Computed values

H-passivated Ge(111), reaction SiCl2(g) + H* → SiHCl2* (insertion in a surface bond) at a surface Ge atom, surface supercell of 1.25 nm² by HSE06-D3(BJ)//r2SCAN+rVV10 (remark: not checked against measurements) → activation energy from the adsorbed state 0.51 eV, E$_{TS}$ − E(separated reactants) -0.16 eV, E$_a$,rev 2.09 eV
organosilicate glass (SiCOH) with one methyl group to three Si (modelled as Si30C10O55H30), reaction Si-O + HBr → Si-Br + H-O of one molecule with one Si-O bond, at one 1.62 Å bond picked for a low transition state, with the attacked Si bonded to 4 O, and the leaving O to 2 Si at an angle of 122° to the bond by r2SCAN on r2SCAN+rVV10 geometries (remark: the same calculation in r2SCAN+rVV10 missed its lab check on reaction energies; the glass is a bond-switching model; the attacked bond doesn't fully break) → E(product) − E(empty glass) − E(free molecule) 0.61 eV
platinum dialuminide [Fm$\bar{3}$m, no. 225], freestanding 1.25-nm-thick (110)-oriented thin film, 6-layer slab by PBEsol on rescaled r2SCAN geometries → N(E$_F$) 0.442 states/(eV atom)
clean Cu$_2$O(111) surface, O atom (bonded to C, and to Cu of the surface; accepting an H bond from O) of intact adsorbed acetylacetone (enol), θ = 0.81 nm⁻² by r2SCAN ΔSCF on r2SCAN+rVV10 geometries (remark: its lab check passed, but had no case like this; another termination may be more stable; the surface is metastable, as it has a lower form; includes a rearrangement of the slab) → initial-state contribution to the O 1s core-level shift relative to the substrate peak 0.51 eV
F-doped Σ9 (221)[1$\bar{1}$0] symmetric tilt grain boundary in fcc Ir, dopant on Ir site, 1.13 dopant atoms/nm² by PBEsol with spin–orbit coupling + Landauer transport (remark: the same calculation in r2SCAN missed its lab check on pure metals' clean boundaries; may not be converged) → increase in resistance-area product over the clean boundary 0.012 fΩ m², RA 0.684 fΩ m², mean probability of electron backscattering at the interface 56.1 %, G/A (Landauer) 0.8212 ×10¹⁵ S/m²
a shorted capacitor of wurtzite ZnO (0001) between Co(0001) electrodes, 8 cation planes thick, hcp Co strained to fit the film, abrupt single-domain model by PBEsol with a finer k-mesh on r2SCAN+rVV10 geometries (remark: the same calculation in r2SCAN+rVV10 missed its lab check; an electrode reconstructed; carriers spilled into the film in r2SCAN+rVV10, so barriers and fields reflect a pinned band edge, not the interface; includes any change in the interface's bonding) → Φ$_n$(P away from electrode) − Φ$_n$(P toward electrode) -0.71 eV
ordered Mg$_{0.5}$Zn$_{0.5}$Se [P$\bar{4}$m2, no. 115], Rh on the Zn site (RhZn), ordered alloy by r2SCAN+rVV10 with HSE06 band edges (remark: such peaks were too low in GaN) → peak emission energy E$_{em}$ for electron capture at charge +1 (if radiative) 1.82 eV
4H-silicon carbide, pair made of O on the C site and N on the C site (OC–NC), 4H polytype, charge -1, on the C site with 4 Si at 1.89 Å and the C site with 4 Si at 1.88 to 1.90 Å, atom: Si with 1 O at 1.64 Å, 2 C at 1.87 to 1.89 Å and 2 Si at 2.34 to 2.64 Å, 1.6 Å from the defect by PBEsol ΔSCF on r2SCAN geometries (remark: such values missed their lab check; the frozen core may make Si's shifts 10 to 20% too large) → Si 2p binding energy shift with respect to the corresponding site in the pristine bulk -0.76 eV, Si 2p XPS chemical shift vs. the mean of all silicon sites in the defect-free crystal -0.78 eV
In in place of one Ru atom 2.3 Å below the Ru(10-11) surface by rev-vdW-DF2 → In height above the topmost atoms of the clean surface -2.29 Å, off-site displacement of In 0.01 Å, r(In–nearest Ru) 2.72 Å, net Bader charge of In 0.58 e, maximum host-atom displacement Δr$_{max}$ 0.18 Å
Ag(100) + 0.8 O/nm² (adsorbed on the bare surface), reaction O(g) → O(surface), cell area 1.33 nm² by rev-vdW-DF2//r2SCAN+rVV10 (remark: r2SCAN+rVV10 missed its lab check) → mean energy of reaction for building up this coverage from zero -3.87 eV
amorphous Ga-Zn oxide (Ga:Zn = 1:1), Ga atom (bonded to 4 O; 3.47 Å from the defect) at an O vacancy holding two H (charge +2; as one H on metal and a hydroxyl; the missing O was bonded to 2 Ga and 1 Zn; nearest metals Ga at 1.9 Å, Ga at 1.9 Å, Ga at 3.5 Å, Zn at 3.8 Å and Ga at 3.8 Å) by r²SCAN (remark: not checked against measurements; a learned potential made the glass; includes a lasting rearrangement of the glass; without the cell's charged background, about 0.2 eV higher per unit of positive charge; with the core hole its sign may differ) → initial-state Ga 1s core-level binding energy shift relative to the Ga average in the defect-free film 0.05 eV, defect-induced initial-state shift in the Ga 1s binding energy of the same atom 0.20 eV
breakup of surface-bound CH$_3$CH$_2$CH$_2$CH$_2$ into an adsorbed CH$_3$CH$_2$CH$_2$CH fragment and one hydrogen adatom on the scandium/silicon-terminated (010) face of ScSi (c the shortest axis, b the longest) by harmonic transition-state theory on RPBE//rev-vdW-DF2 → decadic logarithm of the forward rate coefficient in s⁻¹ at 200 °C -6.2, decadic logarithm of the forward rate coefficient in s⁻¹ at 300 °C -2.9, decadic logarithm of the forward rate coefficient in s⁻¹ at 400 °C -0.5, log10 of the reverse rate constant in s⁻¹ at 300 °C, per site at unit coverages 5.1
gallium nitride, pair made of Si on the Ga site and Cd on the Ga site (SiGa–CdGa), charge 0, C1 symmetry, local vibrational mode: the highest of 10 found about its light atoms, mainly a stretch of N-Si by r²SCAN (remark: the defect has a further local mode, which wasn't calculated) → fraction of the mode's kinetic energy on one N atom 1.73 Å from the defect Si atom 0.70, mode kinetic energy fraction on the defect Si 0.23, vibration angle of the defect's Si atom with respect to the c-axis 68 deg
tantalum nitride [P$\bar{6}$2m, no. 189], mode I cleavage on (10$\bar{1}$1), ε-phase structure, cleavage plane in a 0.53 Å gap between atomic layers, both cleaved faces ending in N by r2SCAN+rVV10 on r2SCAN geometries (remark: not checked against measurements; r2SCAN probably overstates the clean faces' magnetism) → relaxed work of separation W$_{sep}$ in the 1×1 surface cell (both surfaces combined) 5.83 J m⁻², ideal work of separation W$_{sep}$ to create two unrelaxed surfaces 6.55 J m⁻², σ$_{max}$ of the rigid traction–separation curve (estimated at the r²SCAN peak position) 51.2 GPa
Ga_Hf defect near the interface between amorphous HfO$_2$ and the amorphous InGaZn$_4$O$_7$ beneath it, a-HfO$_2$ side, 1.0 Å from interface 1, site with 7 O nearest neighbors by HSE (remark: one site in one model; a metastable level; includes a wider rearrangement of the stack; involves a charge at which the stack's own anions bond to each other; not converged with the cell's size; this method missed its lab check) → (+1/0) charge transition level above the a-InGaZn$_4$O$_7$ VBM 2.37 eV, (+1/0) charge transition level below the CBM of amorphous InGaZn$_4$O$_7$ 0.10 eV, (+1/0) charge transition level above the a-HfO$_2$ VBM 2.10 eV, (+1/0) charge transition level below the CBM of amorphous HfO$_2$ 3.45 eV
amorphous indium-gallium oxide (1:2 In:Ga), Ga atom (bonded to 4 O at 1.84 to 1.88 Å), defect-free, melt-quenched sample 6 by r²SCAN (remark: such values missed their lab check; a learned potential made the glass) → ⁷¹Ga quadrupole coupling constant (C_Q) -18.1 MHz, quadrupole asymmetry parameter η 0.34
regular Si-Si bond near the interface of SiO$_2$ on relaxed Si$_{0.5}$Ge$_{0.5}$(001), 0.7 Å into the Si0.5Ge0.5 from interface 2, total charge 0, reaction: Si-Si + H2 → Si-H + H-Si by r²SCAN (remark: one path at one site in one model; not checked against measurements) → barrier for the forward reaction 1.99 eV, E$_a$,rev 1.09 eV, ΔE = E$_{final}$ − E$_{initial}$ 0.90 eV
Ga_As near the interface of pseudomorphic In$_{0.5}$Ga$_{0.5}$As on InP(001), 3.8 Å into In$_{0.5}$Ga$_{0.5}$As from interface 1, local environment 2 Ga + 2 In by TASK (remark: one site in one model; the same calculation in HSE06 missed its lab check) → energy of the 0/-1 transition level relative to the valence-band edge of In$_{0.5}$Ga$_{0.5}$As 0.32 eV, energy of the -1/-2 transition level relative to the valence-band edge of In$_{0.5}$Ga$_{0.5}$As 0.72 eV
CF adsorbate on a hydroxylated TiO$_2$(001) anatase surface with a terminal OH coverage of 4.7 per nm², adsorbed as the whole molecule, 0.78 per square nanometre by r2SCAN+rVV10 (remark: a self-trapped state could be lower; the gap nearly closes, so it's sensitive to the cell and method; the real surface's reconstruction is left out; at best metastable, as a reacted form is lower in r2SCAN+rVV10; a bond of the surface opens) → energy cost of deforming the surface to its adsorbed geometry 4.29 eV, energy cost of distorting the adsorbate from its free geometry to its adsorbed geometry 0.11 eV, interaction energy between the distorted adsorbate and distorted surface -7.62 eV, dispersion component of the adsorption energy from the nonlocal correlation functional -0.15 eV, change in zero-point energy upon adsorption 0.13 eV, highest harmonic ν̃ of the adsorbate 1637 1/cm
MoSi$_2$ thermal ALD using MoI$_4$ first, SiCl$_4$ second and H$_2$ third, on the Mo/Si-terminated tetragonal MoSi$_2$(110) substrate, doses: 10 Pa for 2 s then 100 Pa for 10 s then 100 Pa for 10 s, with 5 s purges by a mean-field microkinetic model on RPBE//rev-vdW-DF2 (worse than guessing on published processes) (remark: this model missed its lab check; growth from the precursor alone may be false; no growth of MoSi2; that may be false, as this functional puts deposition too far uphill; not yet steady) → net growth per cycle (GPC) of Mo at 200 °C 0.018 atoms/nm², net growth per cycle (GPC) of Si at 200 °C -0.035 atoms/nm²
ZrCl$_4$ adsorbed on a clean amorphous HfO$_2$ surface, coverage 0.84 per nm², reacted: split into ZrCl3 (on Hf and O) and Cl (on Hf), 1 Zr-Cl bond opened by HSE06-D3//r2SCAN+rVV10 (remark: not checked against measurements; one small patch, and a learned potential made the glass; other products may be lower) → adsorption energy of the reacted state relative to the gas-phase molecule (negative if exothermic) -4.28 eV
zirconium carbide [Fm$\bar{3}$m, no. 225], Pd on the Zr site (PdZr) by optB86b-vdW on r2SCAN geometries (remark: not checked against measurements) → defect formation energy of dissolved Pd, chemical potentials fixed by bulk Pd and bulk Zr 5.36 eV
Si0.5Ge0.5(100)-(2×1), with one Cl on each dimer atom, etch step (*Ge)2SiCl2 + Cl2(g) → (*Ge)SiCl3 + *GeCl (Cl2 breaking the Si-Ge back bond; once the site has reacted with 1 Cl2), at the Si that starts bonded to Cl at 2.03, Cl at 2.09, Ge at 2.37 and Ge at 2.43 Å, whose 2.43 Å bond breaks, 1.22 nm² cell by transition-state theory on rev-vdW-DF2//r2SCAN+rVV10 (remark: r2SCAN+rVV10 missed its lab check on barriers; a lower path may exist; includes the strain of a crowded layer; one random arrangement of the alloy) → log10 of the forward rate per vacant site (s⁻¹) from the gas at a reactant partial pressure of 1 Torr and 25 °C -1.6, log10 of the forward rate per vacant site (s⁻¹) from the gas at a reactant partial pressure of 1 Torr and 250 °C 0.0, log10 of the forward rate per vacant site (s⁻¹) from the gas at a reactant partial pressure of 1 Torr and 600 °C 1.0, common logarithm of the rate coefficient in s⁻¹ for crossing the barrier from the adsorbed state at 25 °C 4.9, common logarithm of the rate coefficient in s⁻¹ for crossing the barrier from the adsorbed state at 250 °C 7.9
Si$_3$H$_8$(a) + F(a) → SiH$_3$SiH$_2$SiH$_2$(a) + HF(a) step on the Si termination of HfSi(210) (axis lengths b < c < a) by harmonic transition-state theory on r2SCAN+rVV10//rev-vdW-DF2 (remark: the same calculation in rev-vdW-DF2 missed its lab check on barriers; an adsorbate has partly split; the barrier may be too low, as DFT didn't follow the whole path) → 200 °C forward rate constant per site at unit coverages, log10(k/s⁻¹) -6.9, 300 °C forward rate constant per site at unit coverages, log10(k/s⁻¹) -3.4, 400 °C forward rate constant per site at unit coverages, log10(k/s⁻¹) -0.9, log10 of the reverse rate constant in s⁻¹ at 300 °C, per site at unit coverages 6.6